At the PBEsol level, TiNbBi in P4/nmm shows a lowest optical phonon frequency at Γ (imaginary shown as negative) of 76.06 cm-1.